First-principles data

Formula, Space group, System, expt., Functional, Result
FeNi₂Pt, No. 123, -, -, GGA-PBEsol, calculated density 12.80 g/cm3; ⟨dNN⟩ 2.564 Å; average bond length from Ni to its 12 closest atoms 2.566 Å; average bond length from Pt to its 12 closest atoms 2.566 Å
Ti2HfCN2, I4/mmm, "(110) surface, 6.6 Å film", -, GGA-PBE, vacuum work function 3.02 eV
ordered LaPt₂Ga₁.₅Al₁.₅, No. 191, -, -, GGA-PBEsol, calculated density 10.27 g/cm3; ⟨dNN⟩ 2.694 Å; unit-cell parameter a 5.467 Å; cell parameter along the c axis 8.422 Å; average bond length from Pt to its 6 closest atoms 2.632 Å
zinc-blende CuCl, -, -, "band gap 3.39 eV (low temperature, exciton energy plus binding energy, exciton spectroscopy)", GGA-PBE, computed smallest direct gap 0.508 eV
ordered Zn₀.₅Cd₀.₅Bi₂O₆, No. 6, -, -, r2SCAN meta-GGA, enthalpy of mixing ΔH_mix from the Pmn21 end members ZnBi₂O₆ and CdBi₂O₆ 7.203 meV/atom
hexagonal La₂O₃, No. 164, "(0001) facet, 18.6 Å thick film", La2O3 (P-3m1): electron affinity 1.9 eV, PBEsol0, electron affinity (EA) 0.81 eV
Rb₃CuO₂, No. 14, "neutral interstitial H, supercell of 24 atoms", -, r2SCAN meta-GGA, computed largest spacing between adjacent energy levels near the Fermi level 1.208 eV; computed E_LUMO − E_HOMO 0.165 eV
rutile HfO₂, No. 136, "(0 0 1) facet, 11.2 Å thick film", -, GGA-PBEsol, ⟨dNN⟩ 2.008 Å; film thickness t from the outermost nuclear positions 9.644 Å; shortest interatomic distance 1.935 Å
LiCuClBr, P3m1, "(11-20) surface, 9.7 Å film", -, GGA-PBEsol, specific surface energy 0.10 J/m2
ScSi₂TaO₈, No. 119, -, -, SevenNet-0 (machine-learned potential), single-crystal elastic constant C44 85.53 GPa
Ge3SiO8, C2/m, "Al substituting for Ge (site 1 of 2), 1 in 9", -, GGA-PBEsol, unit-cell parameter a 8.741 Å; cell parameter along the b axis 5.681 Å; cell parameter along the c axis 4.384 Å; average distance from the impurity site to the 6 nearest atoms 1.897 Å; relative change in volume per atom -0.171 %
monoclinic Ga₂O₃, -, "(1 0 0) facet, 6.1 Å thick film", -, PBE0@PBE, ionization potential 8.78 eV
Pb2TiSnO6, Amm2, "(010) surface, 4.0 Å film", -, GGA-PBE, specific surface energy 0.66 J/m2
Ag3Sn, R-3m, -, -, MS2, "near-Fermi-level density of states (DOS, window half-width ≈ 0.4 eV) 0.315 states/eV per atom"
Hf₂TiSe₆, No. 164, "Nb-for-Ti substitution, 1 out of 4", -, PBE+D3(BJ), "near-Fermi-level density of states (DOS, window half-width ≈ 0.4 eV) 0.243 states/eV per atom"
Nb₂W₂MoS₁₀, -, "Sb-for-S substitution (site 4 of 5) in a sheet, 1 out of 20", -, GGA-PBEsol, substitution energy 2.36 eV